Simulation summary

compound	system	theory	interatomic distance between the newly bonded Ge and O atoms in the product [Å]	interatomic distance between the newly bonded Ge and H atoms in the product [Å]
chlorine-passivated Ge(100)-2×1 surface with one chlorine atom on each dimer atom	etch step (*Ge)2(*GeCl)GeCl + H2O(g) → (*Ge)2GeCl(OH) + *GeHCl (H2O breaking the Ge-Ge dimer bond), in-plane cell area of 1.28 nm²	r2SCAN+rVV10	1.79	1.52